Crystal & Space group & Theory & Real part of the relative permittivity at 633 nm & ε_2 at 633 nm \\
\hline
LaZnSnH & P4/nmm & r²SCAN & 9.2 & 21 \\
CaMg₁₅ & P6̄m2 & r²SCAN & -26 & 7.9 \\
MgSn & C2/m & r²SCAN & -3.0 & 26 \\
Sc₃Zr₃PdTe₂ & P6̄2m & r²SCAN & -0.37 & 16 \\
ScCuSi & P6₃mc & r²SCAN & 6.7 & 41 \\
titanium monoarsenide & P6₃/mmc & r²SCAN & 3.3 & 16 \\
Y₃Bi₂Te & Immm & r2SCAN+rVV10 & 11 & 8.0 \\
YSn & Pnma & r²SCAN & 8.0 & 16 \\
Ca₃Pd₂Pt & Cmmm & r²SCAN & -13 & 10 \\
Sr₂LaSi₄ & Immm & r²SCAN & 1.8 & 7.7 \\
CoNiSn₆ & C2/m & r²SCAN & -8.5 & 26 \\
Y2NiPd3Al4 & P-4m2 & r²SCAN & -8.9 & 10 \\
NbNi₆In & P4/mmm & r²SCAN & -13 & 28 \\
LaPd₄Cu & Cmmm & r²SCAN & 0.71 & 25 \\
BiSb & Imm2 & r2SCAN+rVV10 & -17 & 49 \\
ε-diiron carbide & P3̄1m & r²SCAN & 2.1 & 22 \\
PtCu₂Ga₂ & C2/m & r²SCAN & -7.7 & 17 \\
LaYIn₄ & F4̄3m & r²SCAN & -2.3 & 34 \\
CuAgZn₄ & P4/mmm & r²SCAN & -8.3 & 21 \\
TaFe₂Ru & P4mm & r²SCAN & 5.1 & 33 \\
AuSn₂Sb₂ & Pbam & r2SCAN+rVV10 & -19 & 29 \\
Ni5Si3 & Cmmm & r²SCAN & 0.70 & 18 \\
Mn₆Ga₂C & P4/mmm & r²SCAN & 4.6 & 18 \\
LaCuAu₁₁ & C2/m & r²SCAN & -10 & 14 \\